First-principles data

Task: estimate the LAK on r2SCAN geometries result for a Ga atom (bonded to 4 O; 3.83 Å from the defect) at an O vacancy holding two H (charge +2; as one H on metal and a hydroxyl; the missing O was bonded to 3 Ga; nearest metals Ga at 1.8 Å, Ga at 2.1 Å, Ga at 2.1 Å, Ga at 3.1 Å and Ga at 3.6 Å) in In-Ga-O in the amorphous phase (In:Ga at. ratio 1:5) (remark: such values missed their lab check; a learned potential made the glass).
Answer: ⁷¹Ga NMR quadrupolar coupling parameter C_Q -18.9 MHz

Task: estimate the r2SCAN result for an O atom (bonded to 2 In and 1 Zn; 3.26 Å from the defect) at an O vacancy (charge 0; the missing O was bonded to 1 In and 2 Zn; nearest metals Zn at 1.8 Å, In at 1.8 Å, Zn at 1.8 Å, In at 3.4 Å and In at 3.4 Å) in amorphous 1:3:2 indium-gallium-zinc oxide (remark: such values missed their lab check; a learned potential made the glass).
Answer: C_Q(¹⁷O) 5.46 MHz and η (EFG) 0.49

Task: estimate the r2SCAN+rVV10 result for the etch step *Mg + *OH + HCl(g) + H2O(g) → *Mg-Cl + H2O(g) + H2O(g) (HCl turning OH into H2O, with H2O as the proton's relay) on hydroxylated MgO(111) with 13.1 μ-OH per nm² (0.91 nm² supercell) (remark: the saddle covers only a later part of the step; the saddle may be that of another motion).
Answer: zero-point correction to the activation barrier (from an intermediate) 0.00 eV and zero-point correction to the barrier measured from the separated reactants 0.22 eV

Task: estimate the rev-vdW-DF2//r2SCAN+rVV10 result for the ligand transfer F* + GaCl3 → Cl* + GaFCl2, which hands Cl to a top La atom (originally bonded to 9 F) on (0001)-oriented LaF3 surface (surface unit cell of 1.33 nm²) (remark: r2SCAN+rVV10 missed its lab check on barriers; a higher saddle may lie on the way; a lower path may exist).
Answer: energy barrier from the adsorbed state 1.11 eV, relative energy of the transition state, with the separated reactants as zero -0.30 eV and reverse reaction barrier with the products still adsorbed 0.24 eV

Q: What does HSE06 ΔSCF give for an added F atom (bonded to 1 Hf at 1.99 Å; 1.1 Å into the amorphous InGa3Zn2O8 from the interface) at an O vacancy with added F (charge +1; 1.1 Å into the amorphous InGa3Zn2O8 from the interface) in a stack of amorphous InGa3Zn2O8 capped with amorphous HfO2 (remark: atoms' shifts narrowly missed their lab check; one small model of the interface; includes a wider rearrangement of the stack)?
A: The F 1s core level to amorphous InGa3Zn2O8 VBM energy separation (calibrated to one measured peak) is 681.51 eV.

Q: What does dielectric-dependent r2SCAN hybrid on r2SCAN geometries give for interstitial O at the core of the pure screw threading dislocation with b = [0001] in hexagonal aluminum nitride [P63mc] (Burgers vector b = [0001], ξ ∥ [0001], most stable core structure found, defect spacing of 10.0 Å along the dislocation line) (remark: the same calculation in r2SCAN missed its lab check in Si)?
A: The dislocation binding energy of the defect with charge 0, positive if attractive is 6.44 eV.

Q: What does r2SCAN+rVV10 give for the reaction O-WF5* + H2Se → O-WF4(SeH)* + HF (co-reactant's ligand exchange; following O-H* + WF6 → O-WF5* + HF; the grafted W is bonded to one O of the surface) on α-cristobalite SiO2(101) with a single-silanol density of 4.9 nm⁻² (1.63 nm² surface cell)?
A: The equilibrium length of the product's newly created W-Se bond is 2.52 Å and the equilibrium length of the product's newly created H-O bond is 0.97 Å.

Q: What does rev-vdW-DF2 give for AlH3(N(CH3)3) adsorbed on Al-terminated RuAl(100) precovered with 2.5 (EtCp) per nm² (1.61 nm² surface supercell) (remark: the layer rearranges into a higher form than its reference, and a lower one may exist; the search may have missed a lower arrangement of the layer)?
A: The adsorbate net charge from Bader charge analysis is -0.47 e, the work-function difference between the surface with and without the adsorbate is -0.43 eV and the harmonic ν_max of the adsorbate is 3069 cm-1.

Q: What does DD-PBE0 on HSE06 geometries give for the vacancy-Al pair (V_O–Al_Ge) in argutite (germania) (charge 0, spin 1/2, about C2v symmetry, nucleus: Ge with 5 O at 1.83 to 1.90 Å, with the most spin, mean of 2 alike) (remark: this charge is never the stable one)?
A: The germanium-73 quadrupole coupling constant (QCC) is 19.5 MHz and the N↑ − N↓ in the atom's Voronoi cell is 0.233 electrons.

Task: estimate the ωB97X-D3(BJ) result for the insertion channel of the gas-phase SiF2 + Ta(CH3)3Cl2 reaction leading to Ta(SiF2CH3)(CH3)2Cl2.
Answer: product Ta-C distance for the bond that was broken 3.93 Å, MBO of the broken Ta–C bond in the product 0.00, new Ta–Si bond length in the product 2.62 Å, product Mayer bond order for the newly created Ta–Si bond 0.94, new Si–C bond length in the product 1.85 Å and product Mayer bond order for the newly created Si–C bond 1.14

Task: estimate the HSE06 result for a Ga vacancy near the interface of SiO2 on the polar faces of Al0.25Ga0.75N (0.8 Å into the Al0.25Ga0.75N from interface 1, the metal face, (0001), of Al0.25Ga0.75N against SiO2, at a site bonded to 3 N + 1 O) (remark: one site in one model; includes a wider rearrangement of the stack; this method missed its lab check).
Answer: vertical charge transition level above the Al0.25Ga0.75N VBM (charge +2 → +1) 3.44 eV, E(q = +1, geometry of q = +2) − E(q = +1, relaxed geometry) 1.47 eV, vertical charge transition level above the Al0.25Ga0.75N VBM (charge +1 → +2) 0.62 eV, E(q = +2, geometry of q = +1) − E(q = +2, relaxed geometry) 1.36 eV and mass-weighted displacement ΔQ between charge states +2 and +1 3.3 amu^½ Å

Q: What does PBEsol give for Zr diffusion in bulk Rh (remark: the same calculation in r2SCAN missed its lab check)?
A: The energy of substitutional Zr relative to the lowest-energy Zr configuration there is 0.00 eV and the energy of the Zr_Rh–V_Rh pair relative to the most stable Zr state there is 1.87 eV.

Q: What does one-shot HSE06 on r2SCAN+rVV10 orbitals and geometries give for a slab model of the monoclinic ZrO2 (-111) surface (P21/c, free-standing, 6 cation layers) (2 H2O on each face, 2 La_Zr + 1 V_O per 44 Å² cell, dopants in the subsurface cation layer) (remark: not checked against measurements; sensitive to the arrangement of H; the k-mesh can miss a band edge)?
A: The ionisation energy at the face closer to the dopants is 6.89 eV, the ionization energy at the surface far from the dopants is 7.31 eV, the EA (surface nearest the dopants) is 1.56 eV, the electron affinity of the far surface is 1.98 eV and the calculated Eg (counting any surface states) is 5.33 eV.

Q: What does r2SCAN give for a Zn atom (bonded to 4 O; 3.21 Å from the defect) at an O vacancy (charge 0; the missing O was bonded to 3 In and 1 Zn; nearest metals In at 2.2 Å, In at 2.3 Å, Zn at 2.4 Å, Zn at 3.2 Å and Zn at 3.2 Å) in amorphous 2:1:3 indium-gallium-zinc oxide (remark: not checked against measurements; a learned potential made the glass; it may ionize in a larger cell; includes a lasting rearrangement of the glass; with the core hole its sign may differ)?
A: The initial-state Zn 1s core-level binding energy shift relative to the Zn average in the defect-free film is -0.20 eV and the initial-state zinc 1s core-electron binding energy minus that of the same atom without the defect is 0.00 eV.

Q: What does r2SCAN give for Mg on Ga's site with added H near the interface of amorphous Al2O3 on β-Ga2O3(-201) (depth 2.2 Å in β-Ga2O3 (from interface 1)) (remark: one site in one model; its depth differs with its charge; not checked against measurements)?
A: The passivation reaction energy (negative if exothermic) exchanging atoms with H2 molecules (Fermi level at mid-gap of β-Ga2O3) is -1.25 eV.

Task: estimate the r2SCAN result for Cr replacing Ta at the coherent twin interface with (112) twin plane in cubic tantalum [Im-3m] (laterally displaced from the ideal structure).
Answer: μ(Cr) at the nearest site to the fault plane 2.63 μ_B and magnetic moment of Cr far from the fault 2.46 μ_B